First-principles data

defect chalcopyrite HgAl2Se4 (I-4), conduction electrons | r2SCAN with spin–orbit coupling | Seebeck coefficient at 900 K (doping 1e+18 per cm³): -449 μV/K | Seebeck coefficient at 900 K (doping 1e+19 per cm³): -258 μV/K | Seebeck coefficient at 900 K (doping 1e+20 per cm³): -119 μV/K
CaAl2SiN4 (Pmn2_1) | DFT-r2SCAN | powder d: 1.33 pm/V | largest d with pump and harmonic polarised alike: 2.22 pm/V | Miller ratio: 0.033 pm/V
SbO2F (C2/c) | DFT-r2SCAN | static permittivity: 10.7
KGaH4 (Pnma), conduction electrons | r2SCAN with spin–orbit coupling | highest power factor over relaxation time (300 K): 22 ×10¹⁰ W/(m K² s) | highest power factor over relaxation time (600 K): 42 ×10¹⁰ W/(m K² s) | highest power factor over relaxation time (900 K): 54 ×10¹⁰ W/(m K² s)